{"formula": "Cu5Mn2O2(PO4)4", "sg": "C2, monoclinic", "xc": "r2SCAN+U", "per-atom electron population of the occupied Cu(3d) states": 9.2, "VBM-referenced center of mass of the occupied Cu 3d partial DOS [eV]": -3.90, "per-atom electron population of the occupied Mn(3d) states": 4.9, "VBM-referenced center of mass of the occupied Mn 3d partial DOS [eV]": -3.60, "per-atom electron population of the occupied P(3p) states": 1.0, "VBM-referenced center of mass of the occupied P 3p partial DOS [eV]": -5.95}